| Compound | System | Method | Result |
|---|---|---|---|
| zircon-type lutetium vanadate(110) slab | 5.0 Å film | DFT (r2SCAN) | average distance from each atom to its closest neighbor 1.787 angstrom; slab thickness between the outermost nuclei 4.472 angstrom; shortest nearest-neighbor distance 1.683 angstrom |
| PdAl | (110) surface slab, about 9 Å thick, with Mg for the outermost Al | DFT-PBEsol | average distance from each atom to its closest neighbor 2.558 angstrom; thickness d from the bottommost to the topmost atom 7.039 angstrom; distance from a substituted site to the nearest host atom in the film 2.678 angstrom |